Computed values

When a Zn atom (bonded to 4 O at 1.88 to 2.03 Å) in amorphous In-Ga-Zn-O (In:Ga:Zn = 1:1:2) (quenched sample no. 6, free of defects) is calculated with DFT (r2SCAN) (remark: such values missed their lab check; a learned potential made the glass), the quadrupole coupling C_Q of ⁶⁷Zn is -26.3 MHz and the field-gradient asymmetry η is 0.53.